Computed values

Q: What does r²SCAN give for Ba8Ag2AuN in P2/m?
A: The nearest neighbours (Ba–N) is 2.75 Å, the nearest neighbours (Ba–Au) is 3.27 Å and the nearest neighbours (Ba–Ag) is 3.38 Å.

Q: What does r²SCAN give for Ta4ZnGaC2 in P-6m2?
A: The nearest neighbours (Ta–C) is 2.16 Å, the nearest neighbours (Ta–Ga) is 2.81 Å and the nearest neighbours (Ta–Zn) is 2.83 Å.